First-principles data

* C (Fd$\bar{3}$m, #227), substitutional vanadium atom, net spin 0 μB at charge +1 and 1 μB at charge 0: DFT-HSE06 (remark: such energies were too low in their lab check) vertical emission energy if radiative (electron capture at charge +1) 3.19 eV, vertical photoionization energy (electron release from charge 0) 4.31 eV, vertical emission energy if radiative (hole capture at charge 0) 0.98 eV, vertical photoionization energy (hole release from charge +1) 2.10 eV
* bixbyite Y$_{2}$O$_{3}$, substitutional germanium impurity at the yttrium site, on the Y site with 6 O neighbours at a mean 2.28 Å, net spin 1 μB at charge 0 and 0 μB at charge -1: DFT-r2SCAN (remark: one charge is never the lowest (negative U); the host also self-traps holes; such energies were too low in their lab check) vertical emission energy if radiative (hole capture at charge -1) 1.11 eV, vertical photoionization energy (hole release from charge 0) 3.85 eV
* beta-Ga$_{2}$O$_{3}$ (C2/m, #12), substitutional strontium impurity at the gallium site, on the Ga site with 6 O neighbours at a mean 2.00 Å, net spin 1 μB at charge +2 and 2 μB at charge +1: HISS (remark: the same atoms are lower as another defect; the spin is unsure; may be a broken-symmetry spin state; such values missed their lab check) vertical emission energy if radiative (electron capture at charge +2) 3.25 eV
* 4H-SiC (P6$_{3}$mc, #186), phosphorus–titanium defect pair ($\mathrm{P_{C}}$–$\mathrm{Ti_{Si}}$), on the quasi-cubic site of C and the quasi-cubic site of Si, net spin 0 μB at charge +1 and 1 μB at charge 0: DD-r²SCAN (remark: such values missed their lab check) vertical emission energy if radiative (electron capture at charge +1) 0.65 eV, vertical photoionization energy (electron release from charge 0) 1.41 eV, vertical emission energy if radiative (hole capture at charge 0) 2.09 eV, vertical photoionization energy (hole release from charge +1) 2.85 eV
* bixbyite In$_{2}$O$_{3}$, substitutional tellurium impurity at the oxygen site, net spin 0 μB at charge +4 and 1 μB at charge +3: DFT-HSE06 (remark: it has rearranged away from the named sites; one charge is never the lowest (negative U); the host also self-traps holes; such energies were too low in their lab check) vertical emission energy if radiative (hole capture at charge +3) 0.80 eV
* α-Al$_{2}$O$_{3}$, substitutional carbon impurity at the aluminum site, net spin 1 μB at charge 0 and 0 μB at charge -1: DD-r²SCAN (remark: it has rearranged away from the named sites; such values missed their lab check) vertical emission energy if radiative (electron capture at charge 0) 1.08 eV, vertical photoionization energy (electron release from charge -1) 6.86 eV, vertical emission energy if radiative (hole capture at charge -1) 3.29 eV, vertical photoionization energy (hole release from charge 0) 9.07 eV
* Si, germanium–platinum defect pair ($\mathrm{Ge_{Si}}$–$\mathrm{Pt_{Si}}$), net spin 0 μB at charge 0 and 1 μB at charge -1: DFT-HSE06 (remark: the spin is unsure; the pair isn't bound at some charges; such energies were too low in their lab check) vertical emission energy if radiative (electron capture at charge 0) 0.07 eV, vertical photoionization energy (electron release from charge -1) 0.35 eV, vertical emission energy if radiative (hole capture at charge -1) 0.79 eV, vertical photoionization energy (hole release from charge 0) 1.07 eV
* α-quartz SiO$_{2}$, carbon–fluorine defect pair ($\mathrm{C_{O}}$–$\mathrm{F_{O}}$), net spin 1 μB at charge +2 and 0 μB at charge +1, in a metastable form at charge +1: DFT-r2SCAN (remark: one charge is never the lowest (negative U); a lower electronic state was found; the pair isn't bound at some charges; such energies were too low in their lab check) vertical emission energy if radiative (electron capture at charge +2) 2.42 eV, vertical photoionization energy (hole release from charge +2) 4.19 eV
* wurtzite BeO (P63mc), F on O's site, net spin 1 μB at charge 0 and 0 μB at charge -1: DD-r²SCAN (remark: one charge is never the lowest (negative U); such values missed their lab check) vertical emission energy if radiative (electron capture at charge 0) 0.62 eV, vertical photoionization energy (electron release from charge -1) 5.54 eV, vertical emission energy if radiative (hole capture at charge -1) 6.18 eV, vertical photoionization energy (hole release from charge 0) 11.09 eV
* tetragonal rutile SnO$_{2}$, substitutional rhenium impurity at the tin site, net spin 0 μB at charge +3 and 1 μB at charge +2: DFT-HSE06 (remark: such energies were too low in their lab check) vertical emission energy if radiative (electron capture at charge +3) 1.50 eV, vertical photoionization energy (hole release from charge +3) 1.36 eV
* rhombohedral LaAlO$_{3}$ (R$\bar{3}$c, #167), hydrogen interstitial, net spin 1 μB at charge 0 and 0 μB at charge -1: DD-r²SCAN (remark: one charge is never the lowest (negative U); such values missed their lab check) vertical emission energy if radiative (electron capture at charge 0) 0.39 eV, vertical photoionization energy (electron release from charge -1) 3.93 eV, vertical emission energy if radiative (hole capture at charge -1) 2.31 eV, vertical photoionization energy (hole release from charge 0) 5.85 eV
* zinc-blende Si$_{0.5}$Ge$_{0.5}$, boron–vacancy defect pair ($\mathrm{B_{Si}}$–$\mathrm{V_{Si}}$), an ordered alloy, net spin 1 μB at charge 0 and 2 μB at charge -1: DD-r²SCAN (remark: the spin is unsure; such values missed their lab check) vertical emission energy if radiative (electron capture at charge 0) 0.63 eV, vertical photoionization energy (electron release from charge -1) 0.83 eV, vertical emission energy if radiative (hole capture at charge -1) 0.27 eV, vertical photoionization energy (hole release from charge 0) 0.47 eV
* AlN, magnesium–hydrogen defect pair ($\mathrm{Mg_{Al}}$–$\mathrm{H_{i}}$), net spin 1 μB at charge -1 and 0 μB at charge -2: DFT-r2SCAN (remark: one charge is never the lowest (negative U); the pair isn't bound at some charges; such energies were too low in their lab check) vertical emission energy if radiative (electron capture at charge -1) 1.08 eV, vertical photoionization energy (electron release from charge -2) 3.63 eV, vertical emission energy if radiative (hole capture at charge -2) 1.27 eV, vertical photoionization energy (hole release from charge -1) 3.82 eV
* A-type La$_{2}$O$_{3}$, substitutional carbon impurity at the oxygen site, net spin 0 μB at charge +4 and 1 μB at charge +3, in a metastable form at charge +3: DFT-HSE06 (remark: it has rearranged away from the named sites; one charge is never the lowest (negative U); an unsure charge correction; the host also self-traps holes; such energies were too low in their lab check) vertical emission energy if radiative (hole capture at charge +3) 1.91 eV, vertical photoionization energy (hole release from charge +4) 4.66 eV
* ordered Hf$_{0.5}$Zr$_{0.5}$O$_{2}$ (Pc, #7), substitutional rhodium impurity at the hafnium site, net spin 1 μB at charge -2 and 0 μB at charge -3, in a metastable form at charge -2: HISS (remark: such values missed their lab check) vertical emission energy if radiative (electron capture at charge -2) 0.82 eV, vertical photoionization energy (electron release from charge -3) 3.24 eV
* GaN, cadmium–cadmium defect pair ($\mathrm{Cd_{Ga}}$–$\mathrm{Cd_{Ga}}$), net spin 2 μB at charge 0 and 1 μB at charge -1: DFT-r2SCAN (remark: such energies were too low in their lab check) vertical emission energy if radiative (electron capture at charge 0) 1.94 eV, vertical photoionization energy (electron release from charge -1) 2.28 eV, vertical emission energy if radiative (hole capture at charge -1) 0.08 eV, vertical photoionization energy (hole release from charge 0) 0.42 eV